Computed values

Q: What does RPBE//rev-vdW-DF2 give for the reaction Co(EtCp)2* → Co(cyclo[C(CHCH3)CHCHCHCH])(EtCp)* + H* on Si-terminated CoSi2(111) precovered with 8.1 H per nm² (surface cell area 1.49 nm²) (remark: the layer has a lower arrangement that the search missed)?
A: The E_a from the adsorbed reactant is 1.34 eV.

Task: estimate the r2SCAN+rVV10//rev-vdW-DF2 result for the reaction Ru(acac)3* → Ru(CH₃C(O)CHC(CH₂)O)(acac)2* + H* on Ru(101̄5) precovered with 4.1 CH₃ per nm² (1.69 nm² cell, acac: acetylacetonate) (remark: the same calculation in rev-vdW-DF2 missed its lab check on clean surfaces' barriers).
Answer: E_a from the adsorbed reactant 0.84 eV and TS energy shift, covered minus clean surface, gas-referenced 2.96 eV

Q: What does rev-vdW-DF2 give for the reaction cyclo[C(CH₃)CH₂CH₂CHCH]* → MeCpH* + H* on Ir(100) (MeCpH: 1-methylcyclopentadiene) (remark: this method missed its lab check)?
A: The E_a from the adsorbed reactant is 0.09 eV.

Task: estimate the RPBE//rev-vdW-DF2 result for the dissociation of adsorbed (CH₃)₃CNH₂ into adsorbed CH₃C(CH₂)(CH₃)NH₂ and H on CH₂CHCHCH₂-precovered Mo(110) (1.8 CH₂CHCHCH₂ per nm²) (surface cell area 1.12 nm²) (remark: the layer has a lower arrangement that the search missed).
Answer: E_a from the adsorbed reactant 0.91 eV and TS energy shift, covered minus clean surface, gas-referenced 0.42 eV

Task: estimate the optB88-vdW//rev-vdW-DF2 result for the reaction Cu(hfac)(vtms)* → Cu(CF3C(O)CC(CF3)O)(vtms)* + H* on Al-terminated θ-CuAl2(001) precovered with 21.9 Cu per nm² (1.83 nm² cell, hfac: hexafluoroacetylacetonate, vtms: vinyltrimethylsilane, SiC5H12) (remark: the same calculation in rev-vdW-DF2 missed its lab check on clean surfaces' barriers; the surface itself rearranges; the layer rearranges into a lower form than its reference; it may split as it lands; counts from the reactant's rearranged layer; the top may be too high, as its layer is in a higher form than the reactant's; the layer is metastable).
Answer: E_a from the adsorbed reactant 1.86 eV

Q: What does rev-vdW-DF2 give for SiHI₃* → SiHI₂* + I* on the Si-terminated Mo₅Si₃(110) surface (remark: this method missed its lab check; it probably has a faster way to split; DFT didn't follow the whole path)?
A: The E_a from the adsorbed reactant is 0.17 eV and the transition-state level on the energy profile, with the gas-phase reactant as zero is -0.71 eV.

Task: estimate the r2SCAN+rVV10//rev-vdW-DF2 result for the reaction CH2CCH* → CHCCH* + H* on N/Ti-terminated TiN(100) (remark: the same calculation in rev-vdW-DF2 missed its lab check).
Answer: E_a from the adsorbed reactant 1.92 eV

Task: estimate the optB88-vdW//rev-vdW-DF2 result for the reaction Ti(N(CH3)2)3(Cp)* → Ti(N(CH3)2)3* + (Cp)* on Si-terminated C54-TiSi2(111) precovered with 17.6 Ti per nm² (surface cell area 1.82 nm²) (remark: the same calculation in rev-vdW-DF2 missed its lab check on clean surfaces' barriers; the program warned about an electronic state; an adsorbed state may be short-lived).
Answer: E_a from the adsorbed reactant 0.04 eV

Task: estimate the r2SCAN+rVV10//rev-vdW-DF2 result for the reaction Rh(hfac)(CO)2* → Rh(CO)2* + hfac* on Rh(111) precovered with 23.5 B per nm² (1.57 nm² cell, hfac: hexafluoroacetylacetonate) (remark: the same calculation in rev-vdW-DF2 missed its lab check on clean surfaces' barriers; the surface itself rearranges; the layer has a lower arrangement that the search missed; the saddle has no imaginary mode on a rigid slab; the search may have missed a lower arrangement of the layer; DFT didn't follow the whole path; an earlier saddle may be higher; the slab's lower magnetic state isn't used).
Answer: E_a from the adsorbed reactant 0.48 eV

Task: estimate the RPBE//rev-vdW-DF2 result for Si₂H₆* → SiH₃SiH₂* + H* on Ni/Si-terminated NiSi(111) with 0.6 iPr-dad per nm² (1.54 nm² cell, iPr-dad: 1,4-diisopropyl-1,4-diazabutadiene) (remark: an adsorbed state may be short-lived; the reactant is unbound in this method, so this means little).
Answer: E_a from the adsorbed reactant 0.04 eV

Task: estimate the rev-vdW-DF2 result for the reaction TaBr5* → TaBr4* + Br* on Si-terminated TaSi2(10-12) precovered with 6.5 I per nm² (1.53 nm² cell) (remark: this method missed its lab check on clean surfaces' barriers; the surface itself rearranges; an adsorbed state may be short-lived; the layer rearranges into a higher form than its reference, and a lower one may exist; the search may have missed a lower arrangement of the layer; only an estimate, as no saddle converged).
Answer: E_a from the adsorbed reactant 1.58 eV

Task: estimate the r2SCAN+rVV10//rev-vdW-DF2 result for the reaction Me-amd* → CH3CNCH3* + CH3N* on Sc/Si-terminated ScSi(010) (axes c < a < b) (Me-amd: N,N'-dimethylacetamidinate) (remark: the same calculation in rev-vdW-DF2 missed its lab check; the surface itself rearranges; the barrier may be too low, as DFT didn't follow the whole path).
Answer: E_a from the adsorbed reactant 1.80 eV